First-principles data

* the gas-phase ligand exchange NbHF4 + SiH4 → NbH2F3 + SiH3F: ωB97X-D3(BJ) r(Nb–F) of the reacting bond in the first reactant 1.86 Å, Nb–F Mayer bond order in the first reactant (reacting bond) 0.95, Hirshfeld stockholder charge of the first reactant's niobium atom 1.05 e, d(Si–H) of the reacting bond in the second reactant 1.48 Å, Mayer bond order (MBO) of the reactive Si–H bond in the second reactant 0.96, Hirshfeld partial charge on the Si atom of the second reactant 0.29 e
* pre-reactive complex for the protonolysis reaction NbF₄I + HI → NbF₃I₂ + HF in the gas phase, singlet spin state: ωB97X-D3(BJ) niobium–fluorine distance for the bond that the reaction cleaves 1.86 Å, Mayer bond order of the reaction's scissile Nb–F bond 0.94, hydrogen–iodine distance for the bond that the reaction cleaves 1.61 Å, Mayer bond order of the reaction's scissile H–I bond 0.97, d(Nb–I) for the bond formed by the reaction 3.15 Å, Mayer bond order of the Nb–I bond formed in the reaction 0.34